DFT results

## HgSr$_3$ [Pnma, #62]
PBE results
net magnetic moment μ: 0.00 μB/atom

## PtSiTi [P$\bar{6}$2m, #189]
r2SCAN results
net magnetic moment μ: 0.00 μB/atom

## CaY2S4 [Imma]
r2SCAN results
net magnetic moment μ: 0.00 μB/atom

## neptunium pentafluoride [I4/m, #87]
r2SCAN results
ΔE$_f$: -3.58 eV atom⁻¹

## FLiO$_2$V [Cc, #9]
r2SCAN+U+rVV10 results
calculated E$_{gap}$: 0.65 eV

## epsilon-titanium monoxide
r2SCAN results
volumetric mass density: 5.17 g/cm3
E$_{hull}$ (compound itself excluded from the hull): -85 meV per atom
cohesive energy (E$_{coh}$): 6.57 eV atom⁻¹
total density of states (TDOS) at E$_F$: 0.09 per eV per atom
experiment: TiO (phase not stated): density = 4.89 g/cm³ (298 K), cohesive energy = 1238.8 kJ/mol (enthalpy of atomisation at 298.15 K)

## CaO$_7$Rb [Pm, #6]
r2SCAN results
remark: the magnetic order is undecided
maximum atomic magnetic moment μ$_{max}$: 0.34 Bohr magnetons
magnetization: 0.09 T
min(E$_{non}$-FM) − E$_{FM}$: -3 meV per magnetic atom

## Li5Mn2CoP2H4 [Fmmm]
r2SCAN results
calculated E$_{gap}$: 0.00 eV

## NaSe$_2$V [R$\bar{3}$m, #166], element: Na
r2SCAN+rVV10 results
average Na binding energy: 2.07 eV atom⁻¹
average potential vs. Na metal for complete Na removal: 2.07 V
ΔV/V$_0$ on Na insertion (V$_0$ = volume of the Na-free host): 30.9 %
energy of the fully Na-extracted structure relative to competing phases: 15 meV per atom
average Na binding energy: 2.07 eV

## GeHgS$_4$Zn [P$\bar{4}$2c, #112]
HSE06 results
net magnetic moment μ: 0.00 μB/atom

## LiN$_4$V$_3$ [Pnnm, #58]
r2SCAN results
volumetric mass density: 5.42 g/cm3
E$_{hull}$ (compound itself excluded from the hull): -11 meV per atom
cohesive energy (E$_{coh}$): 5.54 eV atom⁻¹
total density of states (TDOS) at E$_F$: 0.20 per eV per atom

## Cs$_2$Se$_3$Zr [Cmcm, #63]
HSEsol results
net magnetic moment μ: 0.00 μB/atom

## potassium hexachloromolybdate(IV) [P4/mnc, #128]
r2SCAN+U+rVV10 results
ΔE$_f$: -1.68 eV atom⁻¹
experiment: K2MoCl6 (Fm-3m): formation enthalpy = -1475 kJ/mol (single crystal, 298 K)

## I$_4$Na$_4$SSr [P4$_2$/m, #84]
diffusion Monte Carlo on cohesion (with LDA's fixed nodes) results
cohesive energy E$_{coh}$ from diffusion quantum Monte Carlo: 2.95 eV atom⁻¹

## EuAs2O4 [C2/m]
r2SCAN results
maximum atomic magnetic moment μ$_{max}$: 6.64 Bohr magnetons
magnetization: 0.00 T
min(E$_{non}$-FM) − E$_{FM}$: -1 meV per magnetic atom

## O$_6$PbSrTaTl [P2$_1$, #4]
HSE06 results
calculated lowest direct bandgap: 3.37 eV

## OSSi [Pm, #6]
r2SCAN results
ΔE$_f$: -1.85 eV atom⁻¹

## copper metavanadate [P$\bar{1}$, #2]
PBE results
volume per atom: 13.6 Å³/atom

## Ag$_2$Cl$_4$I$_2$Re [P2$_1$/c, #14]
r2SCAN+rVV10 results
ΔE$_f$: -0.56 eV atom⁻¹

## CaF$_5$Tl [P4/mmm, #123]
r2SCAN results
ΔE$_f$: -2.88 eV atom⁻¹

## AsOsReS$_3$ [P2$_1$, #4]
r2SCAN+rVV10 results
ΔE$_f$: -0.46 eV atom⁻¹

## MgMnNi2Si2 [P21/m]
r2SCAN results
maximum atomic magnetic moment μ$_{max}$: 3.59 Bohr magnetons
magnetization: 0.00 T
absolute DOS spin polarization at E$_F$: 0.0 %
min(E$_{non}$-FM) − E$_{FM}$: -61 meV per magnetic atom

## Mg$_3$MnO$_4$ [Pm$\bar{3}$m, #221]
r2SCAN+rVV10 results
B$_0$: 169 GPa

## boron thiophosphate [I222, #23]
r2SCANh results
ΔE$_f$: -0.38 eV atom⁻¹